Calculated properties

crystal	symmetry	case	functional	remark	result
MoP	P-6m2, #187	free-standing (11-20) slab, 0.65 nm thick,, slab of 4 atomic layers, ordered O adlayer (5.6 atoms/nm²) on the top surface	RPBE on rescaled r2SCAN geometries	not checked against measurements	[E(slab + n O) − E(slab) − (n/2) E(O2)]/n without ZPE -3.08 eV
amorphous phase of In-Ga-Zn-O with 3:2:1 cation stoichiometry	-	Zn atom (bonded to 4 O; 3.76 Å from the defect) at an O vacancy holding one H (charge +1; as H on metal; the missing O was bonded to 1 In, 1 Ga and 1 Zn; nearest metals Ga at 1.8 Å, Zn at 1.9 Å, In at 2.3 Å, Ga at 3.2 Å and Ga at 3.5 Å)	r²SCAN	not checked against measurements; a learned potential made the glass; without the cell's charged background, about 0.2 eV higher per unit of positive charge; with the core hole its sign may differ	initial-state Zn 1s core-level shift (CLS) from the mean Zn binding energy in the defect-free film 0.18 eV; ΔE_B(Zn 1s, initial state) with respect to the same site in the defect-free cell -0.04 eV
cubic Y2O3	Ia-3	F on O's site next to interstitial H, charge -1, spin 1/2, about C1 symmetry, nucleus: O with 4 Y at 2.22 to 2.28 Å, 4.02 Å from the atom with the most spin	HSE06	-	net p-electron spin within the atom's projector augmented-wave sphere 0.014 electrons
gaseous CoO(OH)2	-	name: dihydroxooxocobalt	binary-encounter-Bethe (BEB) theory on G0W0 levels//ωB97X-D3(BJ)	not checked against measurements	k_ion (Maxwellian electrons, k_BT = 2 eV) 1e-16 m³/s; k_ion (Maxwellian electrons, k_BT = 3 eV) 1.1e-15 m³/s; k_ion (Maxwellian electrons, k_BT = 5 eV) 8.2e-15 m³/s; k_ion (Maxwellian electrons, k_BT = 10 eV) 4.9e-14 m³/s
amorphous In-Ga-Zn oxide (In:Ga:Zn = 2:1:3)	-	O atom (bonded to 2 In and 2 Zn; 2.44 Å from the defect) at an O vacancy with one H 2.6 Å away (charge -1; as H on metal; the missing O was bonded to 3 In and 1 Zn; the metals nearest to the vacant site are In at 1.8 Å, Zn at 2.3 Å, In at 2.3 Å, In at 2.6 Å and Zn at 2.8 Å)	r²SCAN	such values missed their lab check; a learned potential made the glass; it may ionize in a larger cell; metals trap two of the electrons, and in HSE06 such forms are almost never as stable as charge +1	oxygen-17 quadrupolar coupling C_Q 3.00 MHz; quadrupolar asymmetry 0.80
NH3-assisted oxidation by H2O2 in water of the Ge-Si bond in a Ge(SiH3)(OH)2-SiH3 cluster representing SiGe	-	3 additional explicit water molecules, 1 M preassociated etchant, stepwise oxidation	B3LYP-D4/C-PCM	this method missed its lab check; ωB97M-V's barriers for Ge and SiGe are far above those from measured etch rates	Gibbs energy change at 25 °C on going from the structure at the foot of the ωB97M-V barrier to the one at its top 40.5 kJ mol⁻¹
subsurface B interstitial at the Si-terminated PtSi(011) surface	-	b < a < c setting, B coverage 1.3 nm⁻², lowest-energy site ≤ 2.37 Å deep	rev-vdW-DF2	a host atom moved far off its site	lowest of the three B normal-mode frequencies in a rigid host 512 cm⁻¹; vibrational wavenumber of B in the frozen host (intermediate mode of three) 547 cm⁻¹; B vibrational frequency (highest of three modes, frozen lattice) 663 cm⁻¹
surface reaction AlH(CH3)2* + CuCl* → AlH(CH3)2Cl* + Cu* on an Al/Cu-terminated η2-CuAl(001) slab in the b < c < a axis setting	-	-	harmonic transition-state theory on optB88-vdW//rev-vdW-DF2	the same calculation in rev-vdW-DF2 missed its lab check on barriers	base-10 logarithm of the per-site forward rate constant in s⁻¹ at 200 °C and unit coverages 6.8; base-10 logarithm of the per-site forward rate constant in s⁻¹ at 300 °C and unit coverages 7.8; base-10 logarithm of the per-site forward rate constant in s⁻¹ at 400 °C and unit coverages 8.4; log10 of the reverse rate coefficient in s⁻¹ per surface site at 300 °C, for unit coverages of the reacting species 7.8
an α-In2Se3-type monolayer of In2SSe2 (S-In-Se-In-Se from the bottom)	-	the polar form is the one with its fourfold metal below, in a form with the polarity reversed, on its own relaxed lattice	GGA-PBEsol	not checked against measurements	relative energy with respect to the polar structure 8.24 meV per 5-atom cell
short-circuited W(110)/HfO2(001)/W(110) capacitor with a polar Pca2_1 film	-	8 cation planes thick, bcc W strained to fit the film, abrupt single-domain model, polarization counted from cubic fluorite, with 1/2 O added for each outermost cation at its top interface, at the bottom electrode	r2SCAN+rVV10	this method missed its lab check; includes any change in the interface's bonding	switching-induced shift of the electron injection barrier (P away from minus toward the electrode) -0.50 eV; λ_eff -0.038 Å
Si0.5Ge0.5(100)-(2×1) with the dangling bond of every dimer atom saturated by one H	-	F atom (in F3S; bonded to S; F-S 1.59 Å) of reacted SF4 (split into F3S (on Ge) and F (on Si)), surface concentration Γ = 0.82 nm⁻²	r2SCAN ΔSCF on r2SCAN+rVV10 geometries	its lab check passed, but had no case like this; one random arrangement of the alloy; other products may be lower; less sure, as electrons probably drifted into a level that the hole pulls down	F 1s BE (vs. E_vac of the adsorbate-free surface, one-point calibration to experiment) 691.04 eV
bare monoclinic HfO2(001)	-	F atom (in F4Mo; bonded to Mo, and to Hf of the surface) of reacted MoF6 (split into F4Mo (on Hf and O) and 2 × F (on Hf)), coverage 0.95 per nm²	r2SCAN ΔSCF on r2SCAN+rVV10 geometries	its lab check passed, but had no case like this; the surface is metastable, as it has a lower form; other products may be lower	F 1s BE (vs. E_vac of the adsorbate-free surface, one-point calibration to experiment) 691.40 eV
monoclinic (P21/c) Hf0.5Zr0.5O2 with Li on 6.25% of the cation sites and compensating vacancies on 4.69% of the O sites	-	stress-free, one quasi-random Hf15Zr15Li2O61 cell	r2SCAN+rVV10	not checked against measurements	shortest edge length of the pseudo-cubic unit cell 5.127 Å; intermediate pseudo-cubic cell parameter 5.158 Å; maximum pseudocubic lattice parameter 5.297 Å
BeSe	F-43m, #216	shear plane (111), shear direction [-1-12], remaining stresses zero	r²SCAN	-	length of the most stretched Be–Se bond at 17.5% shear strain 2.287 Å; length of the most stretched Be–Se bond at 21% shear strain 2.313 Å; length of the most stretched Be–Se bond at 24.5% shear strain 2.353 Å; length of the most stretched Be–Se bond at 28% shear strain 2.419 Å; length of the most stretched Be–Se bond at 29.8% shear strain 2.477 Å; length of the most stretched Be–Se bond at 30.6% shear strain 2.510 Å
CH3O(a) → HCHO(a) + H(a) on the Si-terminated (110) face of Mo5Si3	-	-	optB88-vdW//rev-vdW-DF2	the same calculation in rev-vdW-DF2 missed its lab check	forward activation barrier from the adsorbed reactant 1.58 eV
h-BN	P63/mmc	C on B's site next to interstitial H, at the measured lattice, charge +1, spin 1/2, about C3v symmetry, nucleus: B with 3 N at 1.43 to 1.47 Å, 2.9 Å from the atom with the most spin, mean of 6 alike	DD-PBE0 on HSE06 geometries	this charge is never the stable one	a_iso(¹¹B) -6.33 MHz; dipolar hyperfine coupling T of ¹¹B (A∥ = a_iso + 2T) 1.01 MHz; ¹¹B nuclear quadrupole coupling eQV_zz/h 3.58 MHz; atomic spin population (Voronoi partitioning) -0.001 electrons
ZrO2 in the tetragonal P42/nmc phase with 6.25% barium and 12.5% tantalum substitution on the cation sublattice	-	0 GPa, Zr26Ta4Ba2O64 quasirandom supercell, single configuration	r2SCAN+rVV10	the tetragonal cell is distorted, and is tetragonal only on average	ECN(O) 3.1; mean bond length at O sites 2.130 Å
H-terminated diamond(111), one H per top-layer C atom	-	etch step (*C)3CH + HF(g) → (*C)3CF + H2(g) (HF replacing H), computational cell spanning 0.88 nm² in the surface plane	transition-state theory on HSE06-D3(BJ)//r2SCAN+rVV10 with a CCSD(T) cluster correction	r2SCAN+rVV10 missed its lab check on barriers	decadic logarithm of the barrier-crossing frequency per vacant site in s⁻¹ from the gas at 1 Torr and 25 °C -61.5; decadic logarithm of the barrier-crossing frequency per vacant site in s⁻¹ from the gas at 1 Torr and 250 °C -33.3; decadic logarithm of the barrier-crossing frequency per vacant site in s⁻¹ from the gas at 1 Torr and 600 °C -18.1
alpha-Al2O3	-	C(O)–Cl(O) center, charge 0, spin 1/2, about C1 symmetry, nucleus: O with 4 Al at 1.86 to 1.96 Å, 2.69 Å from the atom with the most spin	HSE06	-	¹⁷O A_iso -32.2 MHz; ¹⁷O anisotropic HFCC A_aniso (A∥ = A_iso + 2A_aniso) -5.67 MHz; eQV_zz/h at the ¹⁷O nucleus 2.26 MHz; η_EFG 0.34; atomic spin population (Voronoi partitioning) 0.040 electrons; PAW-sphere s spin population of the atom 0.004 electrons
Ru2Al3	I4/mmm, #139	Mn(Ru)	PBEsol on r2SCAN geometries	not checked against measurements	defect formation energy of dissolved Mn, chemical potentials fixed by bulk Mn and bulk Ru 1.15 eV
Cl at the Σ11 (113) symmetric tilt grain boundary about [1-10] in bcc W	-	area per solute atom of 1.00 nm²	GGA-PBEsol	the same calculation in r2SCAN missed its lab check	segregation energy at the most stable site, relative to a substitutional site in bulk W (negative = favorable segregation) -2.87 eV
Mn substituting for Co at the coincidence interface of Si-terminated CoSi2(111) with Si-terminated 3C-SiC(111)	-	one solute atom per 1.10 nm², matched at 9:13 surface cells, rotated by 13.9°, SiC strained by 1.5% and 1.5%	RPBE	the same calculation in r2SCAN missed its lab check; an idealized interface, with no sites tried inside the SiC	effect of solute on work of separation, per solute atom, Rice-Wang (positive = cohesion-enhancing, negative = embrittling), CoSi2-side fracture surface carrying the solute 0.11 eV
(0001) face of bare cobalt	-	ordered monolayer of the carboxylic acid C12H24O3 (R-COOH → RCOO* + ½ H2, R = 11-hydroxyundecyl), packing density 3.81 molecules/nm², 1 per supercell	r2SCAN+rVV10 on rev-vdW-DF2 geometries	this kind of calculation missed its lab check; such changes were mostly too negative	work-function modification Δϕ due to the coating -2.51 eV
beta-Ga2O3	C2/m, #12	Zn(Ga)–Li(i) center, most stable configuration of each charge state	HSE06	not checked against measurements	(1+/2+) defect level above the top of the valence band 0.38 eV; pressure dependence of the (+2/+1) level above E_V, d(E_T − E_V)/dP -24 meV/GPa; linear pressure coefficient of E_CBM − ε(+2/+1) 70 meV/GPa